| Compound | Case | Functional | Remark | Result |
|---|---|---|---|---|
| gas-phase ion-pair process e⁻ + CH3CHF2 → CHF2⁺ + CH3⁻ + e⁻ | parent molecule: 1,1-difluoroethane | ωB97M-V//ωB97X-D3(BJ) | not checked against measurements | 0 K thermochemical threshold energy 12.68 eV |
| film of HfO2 on SiO2-covered Si(110) | Si atom (bonded to 1 H at 1.50 Å and 3 Si at 2.37 to 2.38 Å; 5.0 Å from the defect's centre; 0.6 Å into the Si from the Si/SiO2 interface at the channel's lower face) at interstitial H (charge +1; 1.5 Å into the amorphous SiO2 from the SiO2/HfO2 interface nearest the channel's lower face) in a stack | PBEsol ΔSCF on HSE06 geometries | atoms' shifts narrowly missed their lab check; one small model of the interface; the frozen core made Si's shifts 12% too large in test molecules | Si 2p binding energy shift with respect to the average in the interior of defect-free silicon 0.26 eV; Si 2p initial-state shift with respect to the average binding energy in the interior of the silicon without the defect -0.03 eV; Si 2p BE shift due to core-hole screening, relative to the mean line inside the Si in the absence of the defect 0.29 eV |
| amorphous phase of In-Ga-Zn-O with 4:1:1 cation stoichiometry | In atom (bonded to 5 O; 2.57 Å from the defect) at an O vacancy (charge +2; the missing O was bonded to 4 In; nearest metals In at 2.3 Å, In at 2.3 Å, In at 2.5 Å, In at 2.6 Å and Ga at 3.7 Å) | r2SCAN | such values missed their lab check, which had only other elements; a learned potential made the glass | ¹¹⁵In NQCC (C_Q) 275 MHz; EFG tensor asymmetry 0.80 |
| amorphous InGaZnO4 generated with a cooling rate of 3 K/ps | Zn atom (bonded to 4 O; 2.42 Å from the defect) (the lower in coupling of 2 such) at interstitial H (charge +1; as a hydroxyl; nearest metals In at 2.3 Å, Zn at 2.4 Å, Zn at 2.4 Å, Ga at 2.7 Å and In at 2.8 Å) | HSE06 on r2SCAN geometries | such values missed their lab check; a learned potential made the glass; includes a lasting rearrangement of the glass; the sign means little, as η is near 1 | ⁶⁷Zn NQCC (C_Q) -23.4 MHz |